First-principles data

When BiInTe$_2$ in R$\bar{3}$m, rhombohedral is calculated with HSE06 with spin-orbit coupling, the energy gap E$_g$ from HSE06 with spin-orbit interaction is 0.15 eV and the signed inversion gap at the HSE06 level (positive if normal, negative if inverted) is 0.63 eV.
We ran HSE06 with spin-orbit coupling on AsBi$_3$Te$_3$ in P2$_1$/m, monoclinic and found that its energy gap E$_g$ from HSE06 with spin-orbit interaction is 0.00 eV and its signed inversion gap at the HSE06 level (positive if normal, negative if inverted) is 0.35 eV.